* As2O3 (R-3c): DFT-r2SCAN ΔHf -1.20 eV atom⁻¹; vs experimental value: As4O6 (monoclinic, P21/c): formation enthalpy = -313 kcal/mol, or -1.36 eV/atom (298 K)